Computed values

an O vacancy in amorphous InGaZnO4 of low density (5.53 g/cm³), 168-atom sample no. 7 | r2SCAN meta-GGA (remark: a learned potential made the glass; not checked against measurements) | E_mean over all locally relaxed O sites − E_min (lowest found), charge state +2 1.69 eV | site-to-site standard deviation of the energy across all O sites, charge state +2, local relaxation only 0.68 eV
O-site vacancy in amorphous quaternary In–Ga–Zn–O, In:Ga:Zn = 1:2:1, realization no. 1 of the 171-atom cell | r2SCAN meta-GGA (remark: a learned potential made the glass; not checked against measurements) | E_mean over all locally relaxed O sites − E_min (lowest found), charge state +2 1.71 eV | site-to-site standard deviation of the energy across all O sites, charge state +2, local relaxation only 0.82 eV